DFT results

| compound | symmetry | theory | theoretical band gap E$_{g}$ [eV] |
|---|---|---|---|
| nickel(II) stannate | Cmcm | r²SCAN+U | 1.91 |